DFT results

Crystal & System & Theory & Remark & Result \\
\hline
hydroxylated α-cristobalite SiO$_{2}$(101) (single silanols, 4.9 OH/nm²) & band of the bend of CH bonded to two C (the 5th highest in wavenumber of 8 such; one mode per cell) at the reacting site after the step O-H* + SiPh(OMe)3 → O-SiPh(OMe)2* + MeOH, 1.6 nm² supercell & r2SCAN+rVV10 & such values missed their lab check in r2SCAN+rVV10; the product may have lower forms & harmonic vibrational frequency 940 1/cm; harmonic frequency of the deuterated isotopologue (D replacing H) 770 1/cm \\
β-Si$_{3}$N$_{4}$(0001) with surface densities of 6.0 nm⁻² for NH$_{2}$ and 6.0 nm⁻² for NH & band of the twist of NH2 bonded to Ru and Si (mixed with the wag of NH2 bonded to Ru and Si; one mode per cell) at the reacting site after the step Ru(chd)(CO)3 → Ru(chd)(CO)2* + CO (chd = 1,3-cyclohexadiene), 1.5 nm² supercell & PBEsol & such values missed their lab check in r2SCAN+rVV10; the product may have lower forms & harmonic vibrational frequency 1010 1/cm \\
aminated monoclinic HfO$_{2}$(001) with surface densities of 3.8 bridging NH$_{2}$/nm² and 3.8 bridging OH/nm² & band of the Mo-Cl stretch of Cl bonded to Mo (mixed with the skeletal bend at Hf bonded to N and six O; one mode per cell) at the reacting site after the step N-H* + MoO2Cl2 → N-MoO2Cl* + HCl, 1.1 nm² supercell & r2SCAN+rVV10 & such values missed their lab check in r2SCAN+rVV10; the product may have lower forms; less sure, as it couples to atoms that were held & harmonic vibrational frequency 327 1/cm; harmonic frequency of the deuterated isotopologue (D replacing H) 324 1/cm \\
NH$_{2}$/H-terminated Si(100)-(2×1) (one of each per dimer, all NH$_{2}$ on the same side of the dimer row) & band of the rock of NH2 bonded to Si (2 modes per cell) at the reacting site after the step N-H* + SiMe3(NMe2) → N-SiMe3* + HNMe2, 1.2 nm² supercell & r2SCAN+rVV10 & the product may have lower forms & mean harmonic wavenumber weighted by IR intensity 872 1/cm; harmonic frequency of the deuterated isotopologue (D replacing H) 660 1/cm \\